SiH4 adsorbed on fluorinated rutile TiO2(110), with 5.2 terminal F and 5.2 bridging F per nm², coverage 0.87 per nm², intact by r2SCAN+rVV10 (remark: not checked against measurements; depends on the slab's thickness; the surface is metastable, as it has a lower form; at best metastable, as a reacted form is lower in r2SCAN+rVV10) -> electronic adsorption energy ΔE_ads, exothermic negative -0.18 eV
RhCp(CO)2 adsorbed on Rh(111) precovered with 1.9 (Cp) per nm², supercell area of 1.57 nm² by optB88-vdW//rev-vdW-DF2 (remark: the same calculation in rev-vdW-DF2 missed its lab check on clean surfaces) -> adsorbate binding energy (negative = attractive) -3.23 eV
AlMeCl2 adsorbed on bare C54-TiSi2(001), undissociated, 0.64 molecules/nm² by r2SCAN+rVV10 (remark: not checked against measurements; the thin slab distorts; counts from the monomer, though the vapour can be largely dimers; the surface is metastable, as it has a lower form; at best metastable, as a reacted form is lower in r2SCAN+rVV10) -> electronic adsorption energy ΔE_ads, exothermic negative -2.61 eV
MoOCl4/O-terminated TiN(111), the O filling every site of the would-be next N layer, undissociated, 1.08 molecules/nm² by r2SCAN+rVV10 (remark: not checked against measurements; an idealized termination; a bond of the surface opens) -> electronic adsorption energy ΔE_ads, exothermic negative -1.95 eV
enol form of acetylacetone adsorbed on the clean GaN(10-10) surface, undissociated, 1.01 molecules/nm² by r2SCAN+rVV10 (remark: not checked against measurements; at best metastable, as a reacted form is lower in r2SCAN+rVV10) -> electronic adsorption energy ΔE_ads, exothermic negative -2.54 eV
WOCl4(ads) on a-Al2O3, OH site density 7.2 /nm², undissociated, 0.90 molecules/nm² by ωB97M-V//r2SCAN+rVV10 (remark: not checked against measurements; one small patch, and a learned potential made the glass; the surface is metastable, as it has a lower form; a bond of the surface opens) -> electronic adsorption energy ΔE_ads, exothermic negative -1.82 eV
adsorption system of CO on hydroxylated ZrO2(-111) (monoclinic phase), 4.5 bridging OH nm^-2, undissociated, 0.75 molecules/nm² by RPA+rSE@PBEsol//r2SCAN+rVV10 (remark: not checked against measurements) -> electronic adsorption energy ΔE_ads, exothermic negative -0.50 eV
SiH3 adsorbed on α-cristobalite SiO2(101) with 2.4 OSiMe3 and 2.4 OH per nm², coverage 0.61 per nm², intact by RPBE-D3//r2SCAN+rVV10 (remark: not checked against measurements; distant slab atoms move, so it may depend on the cell's size; one of several forms of this termination; at best metastable, as a reacted form is lower in r2SCAN+rVV10) -> electronic adsorption energy ΔE_ads, exothermic negative -0.16 eV
GaCl3/Si(100)-p(2×2), clean surface with buckled dimers, undissociated, 0.85 molecules/nm² by HSE06-D3//r2SCAN+rVV10 (remark: the same calculation in r2SCAN+rVV10 missed its lab check; partly dissociated, with a bond stretched by over 18%; counts from the monomer, though the vapour can be largely dimers; at best metastable, as a reacted form is lower in r2SCAN+rVV10) -> electronic adsorption energy ΔE_ads, exothermic negative -2.66 eV
SiCl2 adsorbed on Si-terminated Mo3Si(110) by rev-vdW-DF2 (remark: this method missed its lab check) -> adsorbate binding energy (negative = attractive) -2.38 eV, formation energy taking HCl(g), SiH4(g) and H2(g) as reference states -2.58 eV
(CH3)2NNH2* on W(110) by RPBE//rev-vdW-DF2 (remark: the same calculation in rev-vdW-DF2 missed its lab check) -> adsorbate binding energy (negative = attractive) -0.72 eV, formation energy taking CH4(g), NH3(g) and H2(g) as reference states 3.19 eV
CH3 adsorbed on C-precovered Mo(110) with 12.5 C atoms per nm², supercell area of 1.12 nm² by RPBE//rev-vdW-DF2 (remark: the same calculation in rev-vdW-DF2 missed its lab check on clean surfaces; the surface itself rearranges; the layer rearranges into a lower form than its reference; an adsorbed state may be short-lived; may include a further rebuilding of the surface) -> adsorbate binding energy (negative = attractive) -2.32 eV, shift in adsorption energy vs. the clean surface (positive if weaker) -0.27 eV
AlH3(N(CH3)3) on the Al/Ni-terminated NiAl(110) surface by r2SCAN+rVV10//rev-vdW-DF2 (remark: the same calculation in rev-vdW-DF2 missed its lab check) -> adsorbate binding energy (negative = attractive) -2.34 eV, formation energy referenced to solid Al and gas-phase CH4, NH3 and H2 0.59 eV
adsorbed HCl on bare Cu(110), undissociated, 0.93 molecules/nm² by rev-vdW-DF2 (remark: the same calculation in r2SCAN+rVV10 missed its lab check; at best metastable, as a reacted form is lower in r2SCAN+rVV10) -> electronic adsorption energy ΔE_ads, exothermic negative -0.31 eV
WF6 adsorbate on bixbyite In2O3(111) bearing 3.4 bridging F per nm² from fluorination, undissociated, 0.56 molecules/nm² by ωB97M-V//r2SCAN+rVV10 (remark: not checked against measurements; at best metastable, as a reacted form is lower in r2SCAN+rVV10; a bond of the surface opens) -> electronic adsorption energy ΔE_ads, exothermic negative -1.62 eV
atomic chlorine adsorbed on the Si-terminated (111) surface of CoSi2 with 10.8 preadsorbed oxygen atoms per nm², supercell area of 1.12 nm² by r2SCAN+rVV10//rev-vdW-DF2 (remark: the same calculation in rev-vdW-DF2 missed its lab check on clean surfaces; the surface itself rearranges; the layer rearranges into a lower form than its reference; the layer has a lower arrangement that the search missed; may include a further rebuilding of the surface) -> adsorbate binding energy (negative = attractive) -3.89 eV, shift in adsorption energy vs. the clean surface (positive if weaker) -0.52 eV
ScCp3 adsorbed on Sc/Si-terminated ScSi(010) (axes c < a < b) by RPBE//rev-vdW-DF2 (remark: the same calculation in rev-vdW-DF2 missed its lab check) -> adsorbate binding energy (negative = attractive) -0.15 eV, formation energy with Sc(s), CH4(g) and H2(g) as reference states 16.93 eV
AlEt3 adsorbed on bare NiSi(010), in the setting Pnma, whose b is the shortest axis, undissociated, 0.89 molecules/nm² by rev-vdW-DF2 (remark: not checked against measurements; may include a relaxation of the slab itself; the thin slab distorts; counts from the monomer, though the vapour can be largely dimers; the surface is metastable, as it has a lower form; at best metastable, as a reacted form is lower in r2SCAN+rVV10) -> electronic adsorption energy ΔE_ads, exothermic negative -1.49 eV
CH3C(CH3)C(CH3)CH3* on Ru(10-11) by r2SCAN+rVV10//rev-vdW-DF2 (remark: the same calculation in rev-vdW-DF2 missed its lab check) -> adsorbate binding energy (negative = attractive) -1.83 eV, ΔE_form (ref. CH4(g) and H2(g)) 3.22 eV
HCl adsorbed on a bare GaAs(110) slab, undissociated, 0.74 molecules/nm² by RPA@PBEsol//r2SCAN+rVV10 (remark: not checked against measurements; at best metastable, as a reacted form is lower in r2SCAN+rVV10) -> electronic adsorption energy ΔE_ads, exothermic negative -0.21 eV
adsorbed Al(CH3CH(CH2)CH3)2Br on the Al-terminated (110) surface of γ-TiAl by r2SCAN+rVV10//rev-vdW-DF2 (remark: the same calculation in rev-vdW-DF2 missed its lab check; some starts fell apart, so it may be short-lived; the slab's lower magnetic state isn't used) -> adsorbate binding energy (negative = attractive) -1.68 eV, formation energy referenced to solid Al and gas-phase HBr, CH4 and H2 2.93 eV
Ta(NMe2)5 adsorbed on a free monolayer of MoS2, with one top S in 16 missing, undissociated, 0.72 molecules/nm² by HSE06-D3//r2SCAN+rVV10 (remark: not checked against measurements; the gap nearly closes, so it's sensitive to the cell and method) -> electronic adsorption energy ΔE_ads, exothermic negative -1.21 eV
Si(nPr)Cl3 adsorbed on amorphous Si2N2O with 1.7 NH2, 3.4 OH and 3.4 NH per nm², undissociated, 0.85 molecules/nm² by RPBE-D3//r2SCAN+rVV10 (remark: not checked against measurements; one small patch, and a learned potential made the glass; the surface is metastable, as it has a lower form) -> electronic adsorption energy ΔE_ads, exothermic negative -0.65 eV
pyridine molecule adsorbed on bare Ta(110), undissociated, 0.81 molecules/nm² by rev-vdW-DF2 (remark: the same calculation in r2SCAN+rVV10 missed its lab check) -> electronic adsorption energy ΔE_ads, exothermic negative -3.38 eV